According to r2SCAN, Ca substituting for Ba in Ba6IrPt2 (space group R-3) (1 in 24) has an electronic density of states near the Fermi level (within about 0.4 eV) of 0.623 states/eV per atom.

At the r2SCAN level, P substituting for S (site 1 of 3) in In6Se3S5 (space group R3m) (1 in 10) shows an electronic density of states near the Fermi level (within about 0.4 eV) of 0.153 states/eV per atom.

According to PBEsol, Sc₄CN (space group #12) has an electronic density of states near the Fermi level (within about 0.4 eV) of 0.713 states/eV per atom.

At the MGGAC level, a carbon atom occupying a nitrogen lattice site (next to 1 Hf and 5 Zr) in HfZr₃N₄ (space group #12) (12.5% C doping) shows an electronic density of states near the Fermi level (within about 0.4 eV) of 0.286 states/eV per atom.

According to optB88-vdW, Hf substituting for Zr in ZrIrPt2 (space group P4/mmm) (1 in 8) has an electronic density of states near the Fermi level (within about 0.4 eV) of 0.547 states/eV per atom.

At the PBEsol level, ZnInGa (space group #129) shows an electronic density of states near the Fermi level (within about 0.4 eV) of 0.391 states/eV per atom.

According to r2SCAN+SOC, a silver atom occupying a copper lattice site in RuIrCuAl (space group #99) (1 of 8 replaced) has an electronic density of states near the Fermi level (within about 0.4 eV) of 0.684 states/eV per atom.

According to r2SCAN, a neutral Si-on-Ni antisite (next to 12 Ni, 1 Si and 1 Y) in YNi11Si (space group C2/m) (26-atom cell) has an electronic density of states near the Fermi level (within about 0.4 eV) of 0.988 states/eV per atom, a spin polarization ratio near the Fermi energy of -42.95 %, a M_tot per cell of 6.266 μB and a largest on-site spin moment of 0.636 μB.